formula  symmetry  theory  density of electronic states g(E) within roughly 0.2 eV on either side of the Fermi level [states/eV per atom]  Fermi velocity averaged over the Fermi surface [10⁵ m/s]
Ti2AuC  R3m  HSE06  0.773  2.289